Simulation summary

Compound; Theory; Shortest distance to an Cu atom at the most stable adsorption site [Å]; Elevation above the unadsorbed surface's outermost atom at the energetically lowest site [Å]; Bader charge at the preferred adsorption site [e]; Adatom local spin magnetic moment, magnitude, by Hirshfeld analysis at the energetically most favourable site [μB]
one Mn adatom on strained Cu(100) (εxx = εyy = +3%); r2SCAN+rVV10; 2.50; 1.68; 0.53; 4.74